Calculated properties

Compound	Symmetry	Method	Result
La2ScPt4Ge3	P-4m2	r2SCAN meta-GGA	bare conduction-electron plasma energy Ep 3.36 eV; smallest eigenvalue of the unscreened plasma frequency tensor 2.83 eV; energy of the lowest plasmon mode 13.75 eV; solar absorptance αs (opaque) 49 %; daylight transmittance of a 10 nm film 36 %; width of the energy range where the principal components of Re ε differ in sign 0.00 eV
SrFe(CO3)2	P-1	r²SCAN+U	C–O nearest-neighbor distance 1.28 angstrom; Fe–O nearest-neighbor distance 2.07 angstrom; Sr–O nearest-neighbor distance 2.53 angstrom
Na3LaPu2S6	C2/m	r2SCAN meta-GGA	volume 24 A^3/atom
CaGa2SiO6	C2/c	r2SCAN meta-GGA	ρ_calc 3.99 g/cm³
HfPt9Zn2	P4/mmm	r2SCAN meta-GGA	Drude plasma energy ħΩ_p 4.47 eV; root-mean-square Fermi velocity 4.10 ×10⁵ m/s; bulk resistivity × electron mean free path 11.0 ×10⁻¹⁶ Ω m²; lowest plasma frequency ωp 3.34 eV; maximum plasma frequency 4.94 eV; best-axis ρλ 9.00 ×10⁻¹⁶ Ω m²
Sc4Ir2Si	R-3m	r2SCAN meta-GGA	Fermi-level density of states 0.43 per eV per atom
ZrNiPt2	I4/mmm	r2SCAN meta-GGA	ρ × λ (worst axis) 15.6 ×10⁻¹⁶ Ω m²
Rh2ZnGa	Fm-3m	r2SCAN meta-GGA	avg. Bader charge (Rh) -0.58 e; avg. Bader charge (Zn) 0.51 e; avg. Bader charge (Ga) 0.64 e
Ti2WCo	P4/mmm	r2SCAN meta-GGA	Drude plasma energy ħΩ_p 4.92 eV; root-mean-square Fermi velocity 4.52 ×10⁵ m/s; bulk resistivity × electron mean free path 9.58 ×10⁻¹⁶ Ω m²; lowest plasma frequency ωp 3.38 eV; maximum plasma frequency 5.54 eV; best-axis ρλ 7.57 ×10⁻¹⁶ Ω m²
GdSeF	P4/nmm	r2SCAN meta-GGA	formation energy relative to the convex hull 0.0 meV atom⁻¹; E_coh per atom 5.63 eV/atom; ρ_calc 7.71 g/cm³
Cd2Sn2As3P	C2	r²SCAN+rVV10 shifted to the HSE06 gap	long-wavelength refractive index 3.52; high-frequency dielectric constant 12.4; n at 589 nm 4.33; long-wavelength birefringence 0.082; optical birefringence at 589 nm 0.130; photon energy hν at the 1 per micron onset of direct absorption 0.65 eV
Ta6AlSb	Pm-3	r2SCAN meta-GGA	shear modulus μ 52.0 GPa; Young's modulus 143 GPa; Poisson's ratio σ 0.38; ρ_calc 14.3 g/cm³; bulk modulus 193 GPa; Ranganathan–Ostoja-Starzewski anisotropy index 0.57
LaPdZn4	Pmma	r2SCAN meta-GGA	Drude plasma energy ħΩ_p 4.17 eV; root-mean-square Fermi velocity 4.87 ×10⁵ m/s; bulk resistivity × electron mean free path 15.1 ×10⁻¹⁶ Ω m²; lowest plasma frequency ωp 3.53 eV; maximum plasma frequency 4.72 eV; best-axis ρλ 12.7 ×10⁻¹⁶ Ω m²
Ac3Cu2CmO8	P4mm	HSE06 hybrid DFT	theoretical electronic band gap 0.9 eV
Y2TaNbGe2	P-4m2	r2SCAN meta-GGA	elastic tensor component C11 165 GPa; elastic tensor component C12 123 GPa; elastic tensor component C13 56.6 GPa; elastic tensor component C33 188 GPa; elastic tensor component C44 70.0 GPa; elastic tensor component C66 113 GPa
Ba3ZnNb2O9	P-3m1	r2SCAN meta-GGA	number of electrons in occupied 2p states per O atom 5.1; mean energy of the filled oxygen 2p states measured from the valence band edge -1.85 eV